DFT results

When Ba3SSe2 [P-3m1] is calculated with mBJ, the computed band-gap energy is 3.01 eV.